diffusion of the pair of substitutional Si and a vacancy on Ru sites along the Σ5 (210)[001] symmetric tilt grain boundary in CsCl-type RuAl
functional: PBEsol
remark: not checked against measurements
defect formation energy at the boundary minus that of the same defect in bulk RuAl: -2.91 eV